crystal	symmetry	case	method	remark	result
alpha-quartz SiO2	P3221	Tc on Si's site, charge 0, spin 1/2, about C2 symmetry, nucleus: Si with 4 O at 1.60 to 1.62 Å, 3.16 Å from the atom with the most spin, mean of 2 alike	PBEsol on HSE06 geometries	the ground state is unsure	net spin on the atom (in its Voronoi cell) 0.005 electrons
monoclinic ZrO2	P21/c, no. 14	Hf_Zr–Ca_Zr center, charge -2, atom: Hf with 7 O at 2.07 to 2.23 Å, part of the defect	PBEsol ΔSCF on r2SCAN geometries	such values missed their lab check, which had only other elements; the frozen core may make Hf's shifts 10 to 20% too large	core-level Hf 4f binding-energy shift (relative to Hf on Zr's site at charge 0) -0.33 eV